Simulation summary

HI$_3$ in P2$_1$/m was studied in rev-vdW-DF2 (remark: doubtful), where its harmonic mean of the directional hole effective masses equals 1.132 m0.
Within rev-vdW-DF2, ordered BiSe$_{1.75}$S$_{0.25}$ in Cm is found to have a harmonic mean of the directional hole effective masses of 0.233 m0.
Within r2SCAN+D3(BJ)-ATM, Mg$_4$S$_2$I$_3$Br in Cm (lattice fixed to that of Mg$_4$Se$_2$I$_3$Br) is found to have a harmonic mean of the directional hole effective masses of 0.627 m0.
triclinic MnC₁₈N₅H₁₆O₄ in P1̄, #2 (+4.5% uniaxial strain parallel to [001]) was studied in hybrid DFT (HSE06) (remark: doubtful), where its harmonic mean of the directional hole effective masses equals 1.873 m0.
Zn$_2$CdSnO$_4$ in Imm2 was studied in DFT (PBEsol), where its harmonic mean of the directional hole effective masses equals 0.394 m0.
SOBr$_2$ in P2$_1$/m was studied in PBEsol+D3 (remark: doubtful), where its harmonic mean of the directional hole effective masses equals 1.869 m0.
Ga$_4$As$_3$F$_3$ in Cm was studied in GLLB-SC (remark: doubtful: the cells may differ in a second way, such as a distortion that only some of them made, so their differences needn't come from the stated change), where its harmonic mean of the directional hole effective masses equals 0.188 m0.
Within WC, sodium aluminum dioxide in P6$_3$/mmc (remark: doubtful) is found to have a harmonic mean of the directional hole effective masses of 1.052 m0.
Al$_2$Se$_5$ in C2/m was studied in rev-vdW-DF2, where its harmonic mean of the directional hole effective masses equals 0.784 m0.
Within r2SCAN+rVV10, Sr4ZnCdSi4O2S12 in P-4 is found to have a harmonic mean of the directional hole effective masses of 1.233 m0.
ordered Hf$_{0.125}$Ti$_{0.875}$O$_2$ in P1 (+1% strain applied along the [001] axis) was studied in DFT (PBEsol), where its harmonic mean of the directional hole effective masses equals 1.518 m0, its strain energy per atom equals 0.497 meV atom⁻¹ and its σ (uniaxial, tension positive) equals 1.667 GPa.
Within mTASK, C18H18Br2N2O2 in P-1 (at 1 GPa) is found to have a harmonic mean of the directional hole effective masses of 3.310 m0.
Within r2SCAN+rVV10, silver chromium thiophosphate in P2/c (-2.4% strain applied along the [001] axis) (remark: not the ground state) is found to have a harmonic mean of the directional hole effective masses of 1.781 m0, a largest on-site spin moment of 3.004 μ_B, a strain energy per atom of 3.946 meV atom⁻¹ and a σ (uniaxial, tension positive) of -2.619 GPa.
Be$_2$BO$_3$H in R-3c ((0001) plane strained biaxially by +1.5%) was studied in DFT (r2SCAN), where its harmonic mean of the directional hole effective masses equals 1.510 m0, its strain energy per atom equals 5.168 meV atom⁻¹ and its average in-plane stress (tensile positive) equals 6.025 GPa.
Within PBEsol+D3, CsBe$_4$As$_3$ in P4/mmm (+3% strain applied along the [001] axis) (remark: doubtful: the gap is so narrow that the bands may be inverted) is found to have a harmonic mean of the directional hole effective masses of 0.243 m0.
Within PBEsol+D3(BJ)-ATM, BaTiO3 in Amm2 (+1.8% shear strain between [001] and [010]) (remark: doubtful) is found to have a harmonic mean of the directional hole effective masses of 1.174 m0.
Within DFT (PBEsol), BaSrSb$_2$O$_6$ in Cm (remark: doubtful) is found to have a harmonic mean of the directional hole effective masses of 0.749 m0.
Within TASK, C$_{32}$H$_{22}$O$_2$ in P2$_1$/c is found to have a harmonic mean of the directional hole effective masses of 1.059 m0.
B$_5$AlN$_4$P$_2$ in R3 was studied in GFN1-xTB (tight binding), where its harmonic mean of the directional hole effective masses equals 0.627 m0.
rhombohedral potassium metaniobate in R3m (+1.5% [11-20]/[1-100] shear strain) was studied in DFT (PBEsol) (remark: doubtful), where its harmonic mean of the directional hole effective masses equals 1.538 m0.
Within DFT (PBEsol), LaAlAs2O6 in R-3 is found to have a harmonic mean of the directional hole effective masses of 1.927 m0.
IF3 in P-1 was studied in rev-vdW-DF2 (remark: doubtful: it relaxed to a cell whose proportions differ from the given one's by over 8%), where its harmonic mean of the directional hole effective masses equals 1.495 m0.
InAl$_4$PSb$_4$ in I-4 was studied in DFT (r2SCAN), where its harmonic mean of the directional hole effective masses equals 0.237 m0.
Within SOGGA, ScY$_2$AlGaN$_5$ in Cm is found to have a harmonic mean of the directional hole effective masses of 1.873 m0.